First-principles data

Compound; Space group; System; Method; Remark; Change in cell volume [%]
IrNiCu; I4mm, #107; external pressure of 10 GPa; r²SCAN; -; -3.826
In5Ga2P5As2; R3m, #160; external pressure of 2 GPa; HSE; -; -2.682
Cu2ZnPbSe4; I-4, #82; external pressure of 4 GPa; r²SCAN; -; -5.685
Sr2RuGa; R3m, #160; external pressure of 3 GPa; r²SCAN; -; -9.473
Al5P4As; I-4; at 1.5 GPa; r²SCAN; -; -1.633
Na4Be4AsP3; I4mm, #107; external pressure of 9 GPa; r²SCAN; -; -11.89
zircon-type LaVO4; -; external pressure of 1.5 GPa; r²SCAN; -; -1.278
ordered Sn0.5Ge0.25Si0.25; P-4m2, #115; external pressure of 2 GPa; r²SCAN; -; -3.069
Sc2Zr2CoNiZn2; I4mm, #107; external pressure of 8 GPa; r²SCAN; -; -6.309
BeCN2; I-4m2, #119; external pressure of 10 GPa; HSE; -; -7.491
CaScAu2Ga2; P-3m1; at 8 GPa; r²SCAN; -; -8.758
ordered Sn0.25Si0.25Ge0.5; R3m, #160; external pressure of 0.5 GPa; r²SCAN; -; -0.747
Si7C; I-42m, #121; external pressure of 7.5 GPa; r²SCAN; -; -5.534
LaLuZrGa2; I-4m2; at 8 GPa; r²SCAN; -; -9.151
CoI3; R-3, #148; external pressure of 4.5 GPa; r2SCAN+rVV10; -; -13.16
β-Ge3N4; -; external pressure of 5 GPa; r²SCAN; -; -2.372
Pd3PtAg2S6; P-3m1; at 16 GPa; HSE; -; -15.62
Na3In3SeS5; P31m; at 1 GPa; HSE; -; -1.934
HfTiNbN3; I4mm, #107; external pressure of 3 GPa; r²SCAN; -; -1.052
GeSi5C5Sn; P3m1, #156; external pressure of 10 GPa; r²SCAN; -; -5.178
AlBP2; R3m, #160; external pressure of 8 GPa; r²SCAN; -; -6.278
InAl2N3; P-3m1; at 12 GPa; r²SCAN; -; -4.424
MgCdSSe; P3m1; at 2 GPa; r²SCAN; -; -3.345
Na2MgSnSe4; I-4; at 1.5 GPa; r²SCAN; -; -7.713
HfSe2; R-3m, #166; external pressure of 0.5 GPa; r2SCAN+D3(BJ); -; -1.645
Sr2NbO4; I4/mmm, #139; external pressure of 5 GPa; r²SCAN; -; -3.239
ZrPd2Au; I4/mmm; at 5 GPa; r²SCAN; -; -2.591
SbN9; R-3, #148; external pressure of 2 GPa; r2SCAN+D3(BJ); -; -7.946
K2HgSnSe4; I-42m, #121; external pressure of 2 GPa; r²SCAN; -; -7.138
Ga2AlPAs2; I-4m2; at 0.5 GPa; r²SCAN; -; -0.625
GeF4; I-43m, #217; external pressure of 4 GPa; HSE06+D3; doubtful: two programs disagree under rVV10; -20.10
CdTl4P4S; R3m, #160; external pressure of 1.5 GPa; r²SCAN; -; -2.531